DFT-LDA predicts that hexagonal Mn₄Nb₃Si₄Zr in No. 189 has a formation energy per atom of -0.61 eV per atom. r2SCAN meta-GGA gives triclinic LaO₅RuSi in No. 2 a formation energy per atom of -2.64 eV per atom.